Simulation summary

compound	symmetry	system	method	remark	defect formation energy relative to the lowest-energy C site at the Al-rich limit where a native defect becomes spontaneous [eV]	defect formation energy relative to the lowest-energy C site at the Ni-rich limit where a native defect becomes spontaneous [eV]	formation energy relative to the most stable C site, at the midpoint of the chemical potential range [eV]
Al3Ni	Pnma	interstitial C next to a vacancy of Ni	PBEsol	not checked against measurements; a host atom left its site as it relaxed	0.00	1.43	0.51